DFT results

LaMnAl4 (Pmma) / r²SCAN / density ρ 4.442 g cm⁻³ / mean NN distance 2.601 Å / unit-cell edge length a 7.788 Å / cell parameter along the b axis 4.116 Å / cell parameter along the c axis 7.038 Å / average distance from the Mn site to its 8 nearest neighbors 2.561 Å
A15 niobium metal / GGA-PBEsol / density ρ 8.632 g cm⁻³ / mean NN distance 2.692 Å / unit-cell edge length a 5.229 Å / average distance from the Nb site to its first coordination shell 3.013 Å [measured: Nb (bc cubic, Im-3m): density 8.57 g/cm³ (293 K)]
TiTaGe2Si2 (F222) / r²SCAN / density ρ 7.924 g cm⁻³ / mean NN distance 2.583 Å / unit-cell edge length a 4.877 Å / cell parameter along the b axis 8.465 Å / cell parameter along the c axis 8.736 Å / average distance from the Ta site to its 10 nearest neighbors 2.740 Å
ordered Ag2ZnSiSe0.5S0.5Te3 (P1) / GGA-PBEsol / density ρ 5.718 g cm⁻³ / mean NN distance 2.465 Å / unit-cell edge length a 7.344 Å / cell parameter along the b axis 7.381 Å / cell parameter along the c axis 8.461 Å / average distance from the Zn site to its 4 nearest neighbors 2.625 Å
Hf5SnN8 (F-43m) / HSE / density ρ 10.09 g cm⁻³ / mean NN distance 2.113 Å / unit-cell edge length a 9.042 Å / average distance from the Hf site to its first coordination shell 2.175 Å
Ru5Rh3 (Im-3m) / r²SCAN / density ρ 11.71 g cm⁻³ / mean NN distance 2.657 Å / unit-cell edge length a 6.135 Å / average distance from the Rh site to its 8 nearest neighbors 2.657 Å
NaAlSiO4 (I-4), ordered I-4 structure with 33% unlike-atom pairs / HSE / density ρ 2.461 g cm⁻³ / mean NN distance 1.749 Å / unit-cell edge length a 5.060 Å / cell parameter along the c axis 22.46 Å [measured: NaAlSiO4 (nepheline, P63): density 2.6 g/cm³]
Cu2Ni2Al5Si3 (Fmm2) / r²SCAN / density ρ 4.455 g cm⁻³ / mean NN distance 2.384 Å / unit-cell edge length a 7.841 Å / cell parameter along the b axis 7.845 Å / cell parameter along the c axis 11.24 Å / average distance from the Cu site to its 8 nearest neighbors 2.442 Å
carbon diselenide (CSe2) (Cmce) / HSE06+D3 / density ρ 2.832 g cm⁻³ / mean NN distance 1.688 Å / unit-cell edge length a 7.027 Å / cell parameter along the b axis 5.978 Å / cell parameter along the c axis 9.489 Å / minimum pair distance r_min around C sites 1.688 Å
CsRb2RhO4 (I-4m2) / HSE / density ρ 4.618 g cm⁻³ / mean NN distance 2.271 Å / unit-cell edge length a 6.601 Å / cell parameter along the c axis 7.771 Å / average distance from the Rh site to its 4 nearest neighbors 1.837 Å
Al4N2AsSb (Pmm2) / GGA-PBEsol / density ρ 4.199 g cm⁻³ / mean NN distance 2.084 Å / unit-cell edge length a 3.245 Å / cell parameter along the b axis 7.454 Å / cell parameter along the c axis 5.439 Å / average distance from the Al site to its 2 nearest neighbors 1.958 Å
CaTl2Bi2 (P63/mmc) / r²SCAN / density ρ 7.879 g cm⁻³ / mean NN distance 3.069 Å / unit-cell edge length a 4.742 Å / cell parameter along the c axis 18.76 Å / average distance from the Tl site to its 4 nearest neighbors 3.036 Å
FeO2Cl (C2/m) / r²SCAN / density ρ 3.970 g cm⁻³ / mean NN distance 1.821 Å / unit-cell edge length a 12.59 Å / cell parameter along the b axis 3.113 Å / cell parameter along the c axis 5.527 Å / ∠(a, c) of the conventional cell 107.7 °
SbInO3 (Cm) / r²SCAN / density ρ 5.971 g cm⁻³ / mean NN distance 2.019 Å / unit-cell edge length a 6.181 Å / cell parameter along the b axis 5.967 Å / cell parameter along the c axis 4.296 Å / ∠(a, c) of the conventional cell 92.84 °
Hf3Pt (Pm-3n) / r²SCAN / density ρ 15.68 g cm⁻³ / mean NN distance 2.764 Å / unit-cell edge length a 5.369 Å / average distance from the Hf site to its 14 nearest neighbors 3.120 Å
ordered MgSe0.5Te0.5 (P-4m2) / GGA-PBEsol / density ρ 3.580 g cm⁻³ / mean NN distance 2.642 Å / unit-cell edge length a 4.383 Å / cell parameter along the c axis 6.161 Å / average distance from the Mg site to its 4 nearest neighbors 2.681 Å
IrSn2 (Fm-3m), under biaxial strain of +1.6% in the (001) plane / r²SCAN / density ρ 10.87 g cm⁻³ / mean NN distance 2.774 Å / minimum distance from Ir to its nearest neighbors 2.774 Å / maximum distance from Ir to its first-shell neighbors 2.774 Å / strain perpendicular to the (001) plane -1.750 %
Zr8Cr (I4/mmm) / r²SCAN / density ρ 6.625 g cm⁻³ / mean NN distance 2.926 Å / unit-cell edge length a 10.87 Å / cell parameter along the c axis 3.314 Å / average distance from the Cr site to its 8 nearest neighbors 2.819 Å
ReNi4 (I4/m) / r²SCAN / density ρ 12.53 g cm⁻³ / mean NN distance 2.490 Å / unit-cell edge length a 5.619 Å / cell parameter along the c axis 3.534 Å / average distance from the Re site to its 12 nearest neighbors 2.503 Å
Sr2CdAuZn4 (Pm) / r²SCAN / density ρ 7.021 g cm⁻³ / mean NN distance 2.773 Å / unit-cell edge length a 4.795 Å / cell parameter along the b axis 6.877 Å / cell parameter along the c axis 5.863 Å / ∠(a, c) of the conventional cell 114.1 °
V3WTi2C6 (P-3m1) / r²SCAN / density ρ 7.311 g cm⁻³ / mean NN distance 2.106 Å / unit-cell edge length a 2.996 Å / cell parameter along the c axis 14.74 Å / average distance from the V site to its 6 nearest neighbors 2.095 Å
ordered Zr1.5Ti0.5HfGe2 (Amm2) / r²SCAN / density ρ 8.605 g cm⁻³ / mean NN distance 2.695 Å / unit-cell edge length a 3.683 Å / cell parameter along the b axis 10.11 Å / cell parameter along the c axis 10.05 Å / average distance from the Hf site to its 4 nearest neighbors 2.792 Å
cubic BaNbO3, under biaxial strain of -2% in the (110) plane / r²SCAN / density ρ 6.865 g cm⁻³ / mean NN distance 2.191 Å / minimum distance from Nb to its nearest neighbors 2.009 Å / maximum distance from Nb to its first-shell neighbors 2.047 Å / strain perpendicular to the (110) plane 1.702 %
MgAlInHfO6 (R3) / HSE / density ρ 6.682 g cm⁻³ / mean NN distance 1.979 Å / unit-cell edge length a 5.188 Å / cell parameter along the c axis 14.09 Å / average distance from the Hf site to its 6 nearest neighbors 2.075 Å